Computed values

CuP in Cmcm (on the lattice of RuP) was studied in HSE06 hybrid DFT, where its D(E) averaged from about 0.2 eV below to about 0.2 eV above E_F equals 0.324 states/eV per atom.

YIrAl2 in Cmcm was studied in TM, where its D(E) averaged from about 0.2 eV below to about 0.2 eV above E_F equals 0.634 states/eV per atom.

In3GaPSb3 in R3m (external pressure of 1.5 GPa) was studied in r2SCAN meta-GGA, where its D(E) averaged from about 0.2 eV below to about 0.2 eV above E_F equals 0.028 states/eV per atom.

La2Zn4AlGa3 in C222 was studied in DFT (PBEsol) (remark: doubtful), where its D(E) averaged from about 0.2 eV below to about 0.2 eV above E_F equals 0.346 states/eV per atom.

HfSn2 in Cmcm was studied in r2SCAN meta-GGA, where its D(E) averaged from about 0.2 eV below to about 0.2 eV above E_F equals 0.322 states/eV per atom.

PdCu2Ag in P4/mmm (cell parameters taken from PdCu2In) was studied in r2SCAN meta-GGA (remark: doubtful), where its D(E) averaged from about 0.2 eV below to about 0.2 eV above E_F equals 0.282 states/eV per atom.

Within r2SCAN meta-GGA, Cd3Zr in P4/mmm is found to have a D(E) averaged from about 0.2 eV below to about 0.2 eV above E_F of 0.440 states/eV per atom, an average band velocity magnitude at E_F of 6.848 10⁵ m/s, a ħω_p (directional average) of 5.468 eV, an intraband plasma frequency ω_p (E ∥ ab) of 5.818 eV, an intraband plasma frequency ω_p (E ∥ c) of 4.690 eV and a ρ_0λ averaged over transport directions of 12.59 10⁻¹⁶ Ω m².

Within TPSS, Ti2CAs in P63/mmc is found to have a D(E) averaged from about 0.2 eV below to about 0.2 eV above E_F of 0.604 states/eV per atom.